DFT results

- amorphous ternary oxide containing gallium and zinc in a mole ratio of 1 to 1, O atom (bonded to 1 Ga and 2 Zn; 2.36 Å from the defect) at interstitial H (charge -1; as a hydroxyl; nearest metals Zn at 2.4 Å, Zn at 2.4 Å, Zn at 2.6 Å, Zn at 2.7 Å and Zn at 3.2 Å): LAK on r²SCAN geometries (remark: such values missed their lab check; a learned potential made the glass; metals trap two of the electrons; includes a lasting rearrangement of the glass) ¹⁷O quadrupolar coupling constant C_Q 4.15 MHz
- La in place of Hf at the 180° domain wall on (010) in polar orthorhombic (Pca21) HfO2, with the tetragonal pattern kept and the polar layers in register, at -2% biaxial strain across the polar axis, charge -1, defect at (0, 0, 0) of the non-polar parent's cell, one defect per 52 Å² of wall, wall moving with oxygen staying in its cation tetrahedron: r²SCAN on r²SCAN+rVV10 geometries (remark: not checked against measurements; the wall slides freely from some places; uncorrected for its images' field, which can attract the wall) E_a for the wall step through the defect, easier direction 0.014 eV, energy barrier for the domain wall to step through the defect in the harder direction 0.697 eV, highest overall energy barrier for domain-wall motion past the defect in the easier direction 0.545 eV, overall activation energy for the domain wall to cross the defect, harder direction 0.890 eV
- 4H-silicon carbide (P6_3mc, hexagonal), Mo_{i}, 4H polytype, charge +2, spin 1, about Cs symmetry, nucleus: C with 4 Si at 1.85 to 1.89 Å, 4.02 Å from the atom with the most spin, mean of 2 alike: HSE06 (remark: the ground state is unsure) isotropic HFCC for ¹³C 6.06 MHz, ¹³C anisotropic hyperfine parameter b (A∥ = a + 2b) 1.03 MHz, net unpaired spin inside the atomic Voronoi polyhedron 0.017 electrons, s-orbital spin population in the atom's PAW sphere 0.002 electrons, p-projected spin magnetization within the atom's PAW sphere 0.009 electrons
- one adsorbed tin atom at a step with a triangular microfacet (B type) on the (0001) surface of titanium: PBEsol (remark: the same calculation in r2SCAN+rVV10 missed its lab check on barriers; the adatom is metastable, as it's lower once it enters or rearranges the surface; a lower route may have been missed) barrier for adatom descent by rolling over the step edge, from the upper-edge site 1.074 eV
- ZrO2 in space group Pca2₁ (No. 29), clamped to the polar phase's (101) plane at +2% biaxial strain, in its own lowest orientation: LDA (remark: not checked against measurements) energy referenced to the polar Pca21 film 0.0 meV per formula unit
- dissociation of adsorbed AlI3 into adsorbed AlI2 and I on PF3-precovered Al/Ir-terminated IrAl(110) (2.9 PF3/nm²), 1.02 nm² cell: harmonic transition-state theory on r²SCAN+rVV10//rev-vdW-DF2 (remark: the same calculation in rev-vdW-DF2 missed its lab check on clean surfaces' barriers; the saddle has no imaginary mode on a rigid slab; the layer rearranges into a higher form than its reference, and a lower one may exist; may be too fast, as any rise to the separated fragments isn't counted) log10(reaction probability per collision from the gas) at 300 °C, site blocking by the layer ignored 0.0
- gaseous Sc(NMe2)2(OH), name: bis(dimethylamido)(hydroxo)scandium: r²SCAN-D4//ωB97X-D3(BJ) (remark: not checked against measurements) ionisation energy (vertical) 7.07 eV, adiabatic ionization potential 6.93 eV, electron affinity E(optimized neutral) − E(optimized anion) 0.36 eV, vertical electron detachment energy of the anion 0.57 eV
- amorphous ternary oxide containing gallium and zinc in a mole ratio of 1 to 2, Zn atom (bonded to 4 O; 3.96 Å from the defect) at an O vacancy (charge +2; the missing O was bonded to 1 Ga and 3 Zn; nearest metals Ga at 2.1 Å, Zn at 2.3 Å, Zn at 2.4 Å, Zn at 2.5 Å and Zn at 3.2 Å): r²SCAN (remark: not checked against measurements; a learned potential made the glass; without the cell's charged background, about 0.2 eV higher per unit of positive charge; with the core hole its sign may differ) Zn 1s binding energy shift in the initial-state approximation, relative to the Zn mean in the pristine film 0.41 eV, Zn 1s binding energy shift in the initial-state approximation, relative to the same atom without the defect 0.56 eV
- Al2O3/Al0.25Ga0.75N(0001), O atom (bonded to 3 Al at 1.83 to 2.03 Å; 1.4 Å from the defect's centre; 2.4 Å into the amorphous Al2O3 from the interface at the N face (000-1) of Al0.25Ga0.75N) at an O vacancy (charge +2; 1.7 Å into the amorphous Al2O3 from the interface at the N face (000-1) of Al0.25Ga0.75N) in a stack: PBEsol ΔSCF on HSE06 geometries (remark: atoms' shifts narrowly missed their lab check; one small model of the interface; the glass has partly ordered; includes a wider rearrangement of the stack) O 1s binding energy shift relative to the average inside the defect-free amorphous Al2O3 1.18 eV, O 1s core-level shift in the initial-state approximation, relative to the average for atoms inside the amorphous Al2O3 in the absence of the defect 1.54 eV, final-state relaxation component of the oxygen 1s photoemission shift from the average line inside the amorphous Al2O3 before the defect is introduced -0.36 eV
- wet acid-etch step in which aqueous H3O⁺ hydrolyses the Si-O bond of Si(C2H5)(CH3)2-OSiH3 (silylated oxide or low-k film cluster model), 3 further explicit waters, etchant at 1 mol/L, direct path with no adduct: r²SCAN-D4/SMD//B3LYP-D4 (remark: this method missed its lab check; probably too high, as the hydronium must stay beside the bond) ΔG(separated reactants → reactant complex) at 25 °C 31.6 kJ/mol, ΔG_TS vs. isolated reactants (Si–O formation + Si–O scission + 2 H transfers, T = 25 °C) 106.1 kJ/mol, relative Gibbs energy of the post-reaction complex (25 °C, separated reactants as zero) 48.1 kJ/mol
- corundum (aluminum oxide), (N_{O} + V_{O}) complex, net spin 0 μB at charge +1 and 1 μB at charge 0: DD-r²SCAN (remark: such barriers missed their lab check, and real ones can be far lower) classical barrier to electron trapping by the defect in charge state +1, from configuration-coordinate curves 2.09 eV, Marcus-theory energy barrier to electron capture, initial charge +1 1.81 eV, hole capture barrier E_b (classical, CCD, initial charge state q = 0) 2.35 eV, Marcus barrier for hole capture in charge state 0 2.02 eV
- c-indium(III) oxide, (Mo_{In} + F_{i}) complex, charge +1, spin 1/2, on the In site with 6 O at a mean 2.19 Å, about C1 symmetry, nucleus: In with 6 O at 2.11 to 2.27 Å, 3.39 Å from the atom with the most spin: DD-PBE0 on HSE06 geometries (remark: the isotropic part lacks core polarization) isotropic part of the ¹¹⁵In hyperfine interaction 109 MHz, ¹¹⁵In dipolar hyperfine coupling T (A∥ = A_iso + 2T) 3.37 MHz
- the reaction Mo(acac)3* → Mo(CH3C(O)CC(CH3)O)(acac)2* + H* on Mo(110) precovered with 4.6 CH3 per nm², 1.75 nm² cell, acac: acetylacetonate: rev-vdW-DF2 (remark: this method missed its lab check on clean surfaces' barriers) activation barrier relative to the adsorbed reactant 0.57 eV, change in transition-state energy from the clean surface, with both energies relative to the gas 3.38 eV
- reaction CH4* → CH3* + H* on Al-terminated γ-TiAl(110) precovered with 10.2 CH3 per nm², 1.37 nm² cell: harmonic transition-state theory on RPBE//rev-vdW-DF2 (remark: the layer has a lower arrangement that the search missed; the surface itself rearranges; counts from the reactant's rearranged layer; may include a further rebuilding of the surface) log10(reaction probability per collision from the gas) at 300 °C, site blocking by the layer ignored -28.9
- aqueous-phase ligand substitution ([Ag(C3H4N2)(H2O)2]⁺ + C3H4N2 → [Ag(C3H4N2)2]⁺ + 2 H2O), ligand, in any protonation state: pyrazole: PBE0-D3(BJ)/SMD//B3LYP-D4 with 12 explicit outer waters (remark: the same calculation in ωB97M-V/SMD missed its lab check; the method's mean absolute error on like measurements is 3.3 log units) log10 of the association constant at 25 °C 4.1
- amorphous HfO2 with 6.7 OH per nm², then modified (OH replaced by Br: 6.7 per nm²), recoil ejection of HfBr3 from the surface, kick along the outward normal to the group HfBr3 as a whole with ligands that it shared with its neighbours, which has 2 Hf-O and 1 Br-Hf bonds to the surface and whose Hf lies 2.07 Å below the highest atom, 1.19 nm² cell at 0 K: r²SCAN (remark: a learned potential made the glass) mean Bader charge ⟨q_O⟩ of its bonding partners before the recoil -1.31 e
- silicon, (S_{Si} + V_{Si}) complex, in its lowest form at each charge: r²SCAN (remark: the spin is unsure; one charge would lose its carrier to a band) ε(−/0) − E_v 0.80 eV, pressure coefficient of the (0/-1) charge transition level with respect to the valence band edge 22 meV/GPa, pressure coefficient of the depth of the (0/-1) charge transition level below the conduction band edge -40 meV/GPa
- tetragonal SrTiO3 (I4/mcm), Rh on Ti's site, net spin 3 μB at charge +2 and 2 μB at charge +1: HSE06 (remark: depends on the cell's size; may include a distortion of the host itself; such values missed their lab check) reorganisation energy λ for q = +2, starting at the q = +1 equilibrium geometry 0.75 eV, HR factor, q = +2, starting at the q = +1 geometry 17, effective mode energy in charge state +2, one-dimensional +2/+1 configuration coordinate 33 meV, reorganisation energy λ for q = +1, starting at the q = +2 equilibrium geometry 0.83 eV, HR factor, q = +1, starting at the q = +2 geometry 16, effective mode energy in charge state +1, one-dimensional +2/+1 configuration coordinate 40 meV
- α-cristobalite SiO2(101) with 4.9 single silanols per nm², reaction O-AlMe(OiPr)* + OH → O-Al(OH)(OiPr)* + Me (ligand's substitution by a radical; following O-H* + AlMe2(OiPr) → O-AlMe(OiPr)* + CH4; the grafted Al is bonded to one O and one OH of the surface), 1.63 nm² cell: RPBE//r²SCAN+rVV10 (remark: not checked against measurements; an electron probably moves on adsorption; the surface has already gained unpaired spins) energy of adsorption before reaction, with negative values for bound states -1.59 eV
- the reaction 7 Al(CH3CH(CH2)CH3)3(g) + ZrCl4(g) → ZrAl3(s) + 4 Al(CH3CH(CH2)CH3)2Cl(g) + 13 CH3C(CH2)CH3(g) + 13/2 H2(g): optB88-vdW//rev-vdW-DF2 (remark: this method missed its lab check, putting depositions too far uphill) reaction energy (electronic) 8.34 eV, Gibbs free energy change at 200 °C for gaseous reactants and products each at 1 bar -4.51 eV, Gibbs free energy change at 300 °C for gaseous reactants and products each at 1 bar -6.80 eV, Gibbs free energy change at 400 °C for gaseous reactants and products each at 1 bar -9.10 eV
- cubic cadmium telluride (F-43m, cubic), in tension along [211], other stresses relaxed: r²SCAN (remark: on a k-mesh that may miss the band edges) computed band gap at 12.5% tensile strain 0.66 eV, computed band gap at 15% tensile strain 0.58 eV, computed band gap at 17.5% tensile strain 0.54 eV, computed band gap at 19% tensile strain 0.55 eV, computed band gap at 20% tensile strain 0.58 eV, computed band gap at 21.2% tensile strain 0.63 eV
- amorphous ternary oxide containing indium and zinc in a mole ratio of 5 to 1, In atom (bonded to 5 O; to 6 O without the defect; 3.34 Å from the defect) at interstitial H (charge -1; as a hydroxyl; nearest metals In at 2.7 Å, In at 2.7 Å, In at 2.9 Å, In at 3.3 Å and In at 3.3 Å): r²SCAN (remark: such values missed their lab check, which had only other elements; a learned potential made the glass; metals trap two of the electrons, and in HSE06 such forms are almost never as stable as charge +1; includes a lasting rearrangement of the glass) ¹¹⁵In C_Q -249 MHz, electric field gradient asymmetry parameter 0.83
- non-crystalline In–Ga–Zn oxide with [In]:[Ga]:[Zn] = 1:2:1, Zn atom (neighbours O at 1.94, 1.96 and 2.05 Å; H at 1.66 Å; nearest metal Ga at 2.91 Å; 1.66 Å from the defect) at an O vacancy holding one H (charge +1; as H on metal; the missing O was bonded to 1 In and 2 Zn; nearest metals Zn at 1.9 Å, In at 1.9 Å, Zn at 1.9 Å, Ga at 3.5 Å and Ga at 3.7 Å): LAK on r²SCAN geometries (remark: such values missed their lab check; a learned potential made the glass; includes a lasting rearrangement of the glass) C_Q(⁶⁷Zn) 35.1 MHz, electric field gradient asymmetry parameter 0.23
- aqueous Si(OSiH3)F2-OSiH3 + H3PO4 reaction (Si–O cleavage, SiO2 cluster model), 2 further explicit waters, etchant at 1 mol/L, associative path: LC-ωPBE-D3(BJ)/SMD//B3LYP-D4 (remark: this method missed its lab check; the change with temperature is unreliable) base-10 logarithm of the per-bond Eyring rate in s⁻¹ at 80 °C and an etchant concentration of 1 mol L⁻¹ 2.5, base-10 logarithm of the per-bond Eyring rate in s⁻¹ at 160 °C and an etchant concentration of 1 mol L⁻¹ 2.6